First-principles data

clean (10-10)-oriented β-Si<sub>3</sub>N<sub>4</sub> surface, etch step HF(g) → F (on 1 Si) + H (on 1 N), with the surface's N-Si parted (HF splitting its H-F bond, starting over Si and N), 1.32 nm² cell; RPBE//r2SCAN+rVV10 (remark: not checked against measurements; other bonds change too); lowest-energy-product ΔE for the same dissociation, from separated reactants, bonding may differ from the equation -4.16 eV